Calculated properties

Within ωB97X-D3(BJ), gaseous V(NH2)4 (name: tetraamidovanadium) is found to have a V–N distance (center to ligand) of 1.848 Å, a minimum N-V-N angle of 106 deg and a largest ∠N–V–N of 117 deg.
Within scalar-relativistic r2SCAN, the beryllium–rubidium neutral-atom pair in isolation (lowest electronic state found) is found to have an energy of the next electron configuration found above the lowest at 0.9 Å separation of 0.06 eV, an energy of the next electron configuration found above the lowest at 1 Å separation of 0.04 eV, an energy of the next electron configuration found above the lowest at 1.1 Å separation of 0.09 eV, an energy of the next electron configuration found above the lowest at 1.2 Å separation of 0.23 eV, an energy of the next electron configuration found above the lowest at 1.3 Å separation of 0.34 eV and an energy of the next electron configuration found above the lowest at 1.4 Å separation of 0.40 eV.
a free-standing brookite TiO₂ nanosheet with (100) faces and 6 cation layers (indexed on a 9.2 × 5.4 × 5.1 Å cell, with 4 H2O taken up on each face per 28 Å² cell) was studied in r2SCAN on r2SCAN+rVV10 geometries (remark: not checked against measurements; these methods wrongly put other TiO2 phases below rutile), where its E_rel (refs. bulk P42/mnm rutile and free H₂O, 0 K) equals -303.0 meV per cation and its energy of the parent bulk crystal relative to bulk rutile (P42/mnm) equals -28.7 meV per cation.
Within r2SCAN, a Ga atom (bonded to 4 O; 3.69 Å from the defect) at interstitial H (charge +1; as a hydroxyl; nearest metals Ga at 2.4 Å, Zn at 2.4 Å, Ga at 2.6 Å, Ga at 3.1 Å and Ga at 3.2 Å) in amorphous Ga-Zn-O with Ga:Zn = 5:1 (remark: not checked against measurements; a learned potential made the glass; without the cell's charged background, about 0.2 eV higher per unit of positive charge; with the core hole its sign may differ) is found to have an initial-state Ga 1s binding energy relative to the average for gallium in the defect-free film of 0.44 eV and an initial-state gallium 1s core-electron binding energy minus that of the same atom without the defect of 0.24 eV.